DFT results

FeCuO (space group P4/nmm), sheet, 1 layer by HSE06 (remark: not the ground state; doubtful) -> work function 4.16 eV